Q: What does HSE06 give for O7PdS2 [P63/m]?
A: The computed band gap is 2.33 eV.

Q: What does r2SCAN give for AuHfTiW [P4/nmm]?
A: The mean linear thermal expansion at 300 K in the full quasi-harmonic approximation by r2SCAN is 9.0 10⁻⁶/K, the share of the positive part of the expansion at 300 K that modes with a negative Grüneisen parameter cancel, by r2SCAN is 0.00 %, the lowest thermal expansion in any direction at 300 K by r2SCAN is 5.0 10⁻⁶/K and the highest thermal expansion in any direction at 300 K by r2SCAN is 15.7 10⁻⁶/K.

Q: What does r2SCAN+rVV10 give for CoGaS5Ta [P3m1]?
A: The volume is 18.4 Å³/atom.

Task: estimate the r2SCAN result for NaCaCuCl4 [Pnma].
Answer: computed band gap 3.12 eV

Task: estimate the r2SCAN+rVV10 result for CuInN4SiSn2 [P21/c].
Answer: computed band gap 1.06 eV

Q: What does r2SCAN+rVV10 give for GeSe2 [Ibam]?
A: The volume is 29.0 Å³/atom.

Task: estimate the HSEsol result for Cl3RbSc [P63/mmc].
Answer: computed band gap 1.10 eV

Task: estimate the r2SCAN+rVV10 result for HfO7Ta2 [P21/c].
Answer: density 9.23 g/cm³, energy above competing phases 15 meV/atom and cohesive energy 7.67 eV/atom

Task: estimate the HSE06, with r2SCAN's spin-orbit correction result for BiO4Pb2Tl [Cmm2].
Answer: computed band gap in the cell 1.77 eV

Q: What does r2SCAN give for BaGaTe4Y [Pnma]?
A: The formation energy is -1.34 eV/atom.

Task: estimate the r2SCAN result for Ba2SiTe4 [P21/m].
Answer: shear modulus 11 GPa and Young's modulus 28 GPa

Task: estimate the r2SCAN result for CdMgO3Zn [P21/m].
Answer: computed band gap 1.18 eV

Q: What does r2SCAN give for AlSbF8 [C2/c]?
A: The bulk modulus is 32 GPa.

Task: estimate the r2SCAN result for BFe2Ir3 [P63/mmc].
Answer: volume 12.4 Å³/atom

Q: What does r2SCAN give for Ba3Ge2Sn4 [P3m1]?
A: The formation energy is -0.66 eV/atom.

Task: estimate the r2SCAN result for B2Fe4SiW [I4/mcm].
Answer: volume 10.7 Å³/atom